Compound, System, Method, Remark, d_NN(Pt–C) [Å], Bond-stretching force constant k between Pt and its nearest C neighbor [eV/Å²], 2nd to 3rd shortest Pt–C interatomic distance [Å], Pt–C stretching force constant for the 2nd to 3rd nearest C atoms [eV/Å²], Separation between the platinum atom and each of its 2 nearest silicon atoms [Å], Spring constant along the Pt–Si axis for each of the 2 nearest Si atoms [eV/Å²]
zinc-blende carborundum, "Pt_{i} center, defect charge of +2", HSE06, "from a small supercell, whose images affect the defect strongly", 1.85, 27.9, 2.15, 10.3, 2.19, 17.1